Formula  Symmetry  Theory  Result
CdPbTeO6  P312  HSE06 hybrid DFT  calculated minimum direct band gap 2.53 eV
Th2SiTe2  P-3m1  HSE06 hybrid DFT  calculated minimum direct band gap 0.61 eV; calculated energy gap including spin-orbit interaction 0.07 eV
HfPtSn  F-43m  HSE06 hybrid DFT  calculated minimum direct band gap 2.46 eV; calculated energy gap including spin-orbit interaction 1.12 eV
dolomite-type MgSnB2O6  -  r2SCAN meta-GGA  calculated minimum direct band gap 4.78 eV